LAK on r²SCAN geometries predicts that an O atom (neighbours Zn at 2.04 Å (which has 5 O), In at 2.10 Å (5 O), In at 2.15 Å (6 O); 3.18 Å from the defect) at an O vacancy (charge +1; the missing O was bonded to 2 In and 1 Zn; nearest metals Zn at 1.7 Å, In at 2.1 Å, In at 2.1 Å, Zn at 2.9 Å and Zn at 3.2 Å) in amorphous In-Zn oxide (In:Zn = 1:2) (remark: a learned potential made the glass; this form is never the stable one in HSE06) has a local s spin magnetization inside the PAW sphere of 0.004 electrons and a p-orbital spin population in the atom's PAW sphere of 0.070 electrons.

r²SCAN gives an H atom (neighbours Zn at 1.76 Å (which has 5 O); nearest O at 2.26 and 2.46 Å) with the most spin in its sphere at interstitial H (charge 0; as H on metal; nearest metals Zn at 1.8 Å, Ga at 2.6 Å, Ga at 2.7 Å, Ga at 2.9 Å and Zn at 3.1 Å) in amorphous 2:3:1 indium-gallium-zinc oxide (remark: a learned potential made the glass; this form is never the stable one in HSE06) a local s spin magnetization inside the PAW sphere of 0.270 electrons.

LAK on r²SCAN geometries gives an H atom (neighbours Zn at 1.64 Å (which has 4 O), Zn at 1.78 Å (3 O); nearest O at 2.18 and 2.37 Å) with the most spin in its sphere at interstitial H (charge 0; as H on metal; nearest metals Zn at 1.6 Å, Zn at 1.8 Å, In at 2.7 Å, Zn at 2.9 Å and Zn at 2.9 Å) in amorphous In-Zn oxide (In:Zn = 1:5) (remark: a learned potential made the glass; the structure isn't a minimum in HSE06; this form is never the stable one in HSE06) a local s spin magnetization inside the PAW sphere of 0.164 electrons.

LAK on r²SCAN geometries gives a Ga atom (neighbours O at 1.84, 1.85, 1.86 and 1.90 Å; nearest metal Ga at 3.13 Å; 3.4 Å from the defect) at interstitial H (charge 0; as a hydroxyl; nearest metals Ga at 2.1 Å, Ga at 2.4 Å, Zn at 2.4 Å, Ga at 2.6 Å and Ga at 3.3 Å) in amorphous 1:4:1 indium-gallium-zinc oxide (remark: a learned potential made the glass; it may ionize in a larger cell; this form is never the stable one in HSE06) a local s spin magnetization inside the PAW sphere of 0.002 electrons, a p-orbital spin population in the atom's PAW sphere of 0.000 electrons and a n_d↑ − n_d↓ in the atom's PAW sphere of 0.000 electrons.